[HISS] Sc2NiGa, (110) film, about 9 Å thick (on the ordered crystal's own axes): average DOS within approximately ±0.2 eV of the Fermi level = 0.571 states/eV per atom
[PBEsol] CuCa3N2O (space group #123), (110) facet, t_film = 12.3 Å: average DOS within approximately ±0.2 eV of the Fermi level = 0.584 states/eV per atom
[HSE06] TiSc4Sb5, slab cut parallel to the (001) plane, slab thickness ca. 14 Å, Miller indices {100} in the underlying cubic lattice, Y substitution at the outermost Sc positions: average DOS within approximately ±0.2 eV of the Fermi level = 0.226 states/eV per atom
[HSE06] Ni2Pd4Ge2Si (space group #38): average DOS within approximately ±0.2 eV of the Fermi level = 0.191 states/eV per atom
[vdW-DF-cx] Zr8N2O3 (space group #12), (110) facet, t_film = 5.5 Å: average DOS within approximately ±0.2 eV of the Fermi level = 0.884 states/eV per atom
[r2SCAN] SnIrLu (space group #189): average DOS within approximately ±0.2 eV of the Fermi level = 0.532 states/eV per atom
[HSE06] TiZrN (space group #12), (001) facet, t_film = 19.7 Å: average DOS within approximately ±0.2 eV of the Fermi level = 0.554 states/eV per atom
[r2SCAN+D3(BJ)-ATM] RhRuNbSc (space group #216), (110) facet, t_film = 6.7 Å: average DOS within approximately ±0.2 eV of the Fermi level = 0.662 states/eV per atom
[mBEEF] Ga2PdRu (space group #123): average DOS within approximately ±0.2 eV of the Fermi level = 0.232 states/eV per atom, ⟨vF⟩ = 7.613 10⁵ m/s
[WC] VMn5Ga4 (space group P4/mmm), (101) surface, 11.1 Å film (remark: doubtful): average DOS within approximately ±0.2 eV of the Fermi level = 0.698 states/eV per atom, spin polarization around the Fermi energy = -42.89 %, largest atomic spin magnetic moment = 3.952 Bohr magnetons
[BEEF-vdW] SrMg2Au (space group Cmcm): average DOS within approximately ±0.2 eV of the Fermi level = 0.544 states/eV per atom
[r2SCAN] Ru3V (space group #221), (111) facet, t_film = 6.5 Å: average DOS within approximately ±0.2 eV of the Fermi level = 1.331 states/eV per atom
[LDA] AlRu3Ti2 (space group #123), (101) facet, t_film = 8.6 Å: average DOS within approximately ±0.2 eV of the Fermi level = 0.501 states/eV per atom
[PBEsol] Ir2In5 (space group C2/c), (001) surface, 7.6 Å film: average DOS within approximately ±0.2 eV of the Fermi level = 0.437 states/eV per atom
[PBEsol] Ni3Mo (space group #194): average DOS within approximately ±0.2 eV of the Fermi level = 1.028 states/eV per atom, Voigt–Reuss–Hill shear modulus = 102.3 GPa, E_VRH = 270.8 GPa, elastic constant C11 = 413.7 GPa, elastic constant C12 = 211.2 GPa, elastic constant C13 = 147.8 GPa
[HSE06] Ti2CAs (space group R-3m), (11-20) surface, 6.3 Å film: average DOS within approximately ±0.2 eV of the Fermi level = 0.360 states/eV per atom